{"formula": "CaScAu2Ge2", "sg": "P-3m1", "xc": "PBEsol", "volume [Å³ per atom]": 19.9}